Computed values

Crystal & Case & Method & Remark & Reaction energy (from the separated reactants to the adsorbed products) [eV] \\
\hline
bare W(110) slab & reaction [C6H6N]* + Hf(MeCp)2Me(OMe) → Me* + [C6H6N]Hf(MeCp)2(OMe)* (Hf(MeCp)2Me(OMe) = methoxo(methyl)bis(methylcyclopentadienyl)hafnium) at a full inhibitor layer of aniline (bound by aniline → C6H6N* + ½ H2; 2.7 per nm²), surface cell area 1.48 nm² & r2SCAN+rVV10 & not checked against measurements & -1.16 \\